Calculated properties

We ran HSE06 on r²SCAN geometries on an In atom (bonded to 6 O; to 5 O without the defect; 3.59 Å from the defect) at an O vacancy (charge +2; the missing O was bonded to 1 In and 2 Ga; nearest metals Ga at 1.9 Å, Ga at 2.1 Å, In at 2.4 Å, In at 3.4 Å and In at 3.6 Å) in indium gallium oxide (amorphous, 1 In per 1 Ga) (remark: such values missed their lab check, which had only other elements; a learned potential made the glass) and found that its ¹¹⁵In quadrupolar coupling constant C_Q is -276 MHz.
We ran LAK on r²SCAN geometries on an In atom (with a share of the trapped electrons; neighbours O at 2.16, 2.19, 2.26 and 2.38 Å; nearest metal In at 3.12 Å; 3.23 Å from the defect) at interstitial H (charge -1; as a hydroxyl; nearest metals Ga at 2.5 Å, In at 2.6 Å, Zn at 2.6 Å, Zn at 3.0 Å and In at 3.1 Å) in amorphous In-Ga-Zn-O (In:Ga:Zn = 3:2:1) (remark: such values missed their lab check, which had only other elements; a learned potential made the glass; it may ionize in a larger cell; metals trap two of the electrons, and in HSE06 such forms are almost never as stable as charge +1; includes a lasting rearrangement of the glass) and found that its ¹¹⁵In quadrupolar coupling constant C_Q is 226 MHz and its quadrupole asymmetry parameter η is 0.68.
When an In atom (bonded to 5 O; 3.23 Å from the defect) at two interstitial H from a split H2 (charge 0; as one H on metal and a hydroxyl; the metals nearest to either H are In at 1.8 Å, Zn at 2.3 Å, In at 2.6 Å, In at 2.8 Å and In at 3.2 Å) in indium zinc oxide (amorphous, 5 In per 1 Zn) is calculated with r2SCAN (remark: such values missed their lab check, which had only other elements; a learned potential made the glass), the ¹¹⁵In quadrupolar coupling constant C_Q is 211 MHz and the quadrupole asymmetry parameter η is 0.49.
We ran HSE06 on r²SCAN geometries on an In atom (bonded to 6 O; 3.59 Å from the defect) at an O vacancy holding one H (charge -1; as H on metal; the missing O was bonded to 4 In; nearest metals In at 1.9 Å, In at 2.2 Å, In at 2.4 Å, In at 2.4 Å and In at 3.4 Å) in amorphous In2O3 (remark: such values missed their lab check, which had only other elements; a learned potential made the glass; it may ionize in a larger cell; metals trap two of the electrons, and in HSE06 such forms are almost never as stable as charge +1; includes a lasting rearrangement of the glass) and found that its ¹¹⁵In quadrupolar coupling constant C_Q is 121 MHz.